Computed values

| Formula | Case | Method | Remark | ⁷¹Ga NMR quadrupolar coupling parameter C_Q [MHz] |
|---|---|---|---|---|
| amorphous In-Ga-Zn oxide (In:Ga:Zn = 1:1:2) | Ga atom (bonded to 4 O; 2.84 Å from the defect) at interstitial H (charge +1; as a hydroxyl; nearest metals Zn at 2.3 Å, In at 2.6 Å, In at 2.8 Å, Ga at 2.8 Å and Zn at 3.3 Å) | HSE06 on r²SCAN geometries | such values missed their lab check; a learned potential made the glass | 13.3 |
| amorphous form of Ga₂O₃ | Ga atom (bonded to 5 O; 3.23 Å from the defect) at interstitial H (charge -1; as H on metal; nearest metals Ga at 1.5 Å, Ga at 2.9 Å, Ga at 2.9 Å, Ga at 3.0 Å and Ga at 3.0 Å) | LAK on r²SCAN geometries | such values missed their lab check; a learned potential made the glass; usually not the lowest form at this charge; includes a lasting rearrangement of the glass | 15.9 |